Calculated properties

BiCu2LaO2Se2 [P4mm, #99], substitutional antimony on the selenium site (Sb(Se)) (site 2 of 2), 1 in 8 by DFT-HSE06 (remark: doubtful) → net spin magnetic moment per cell 1 μ_B
Mg6In8Ga [R-3] by OFR2 → near-Fermi-level density of states (DOS, window half-width ≈ 0.4 eV) 0.410 states/eV per atom
GaMnGe [P4/nmm, #129], substitutional lead on the germanium site (Pb(Ge)), 25% Pb by PBEsol+DMFT → largest long-lived d-shell local moment in the paramagnetic state 2.886 μ_B, maximum short-time (τ = 0) d-shell moment 3.218 μ_B
Al3BNP3 [Cm], (010) surface, 5.2 Å film by r²SCAN+D4 → surface energy σ 1.0 J m-2
corundum-type In2O3 [R-3c], Fe substituting for In, 1 in 16 by DFT-HSE06 → theoretical largest eigenvalue gap in the neighborhood of the Fermi level 2.647 eV, theoretical ε(lowest unoccupied) − ε(highest occupied) 2.647 eV, net spin magnetic moment per cell 5 μ_B, maximum local spin moment 4.169 μ_B; vs experiment: undoped In2O3 (corundum (α), R-3c): optical gap = 3.7 eV
Au2CoLa5 [Pbam, #55], (100) facet, 9.0 Å film by r²SCAN+rVV10 → workfunction 2.8 eV
Ag6Ba2As5 [I4/mmm, #139] by DFT-r2SCAN → near-Fermi-level density of states (DOS, window half-width ≈ 0.4 eV) 0.214 states/eV per atom
Ga4PdPtSc2 [Amm2, #38], (010) facet, 8.4 Å film by DFT-r2SCAN → near-Fermi-level density of states (DOS, window half-width ≈ 0.2 eV) 0.462 states/eV per atom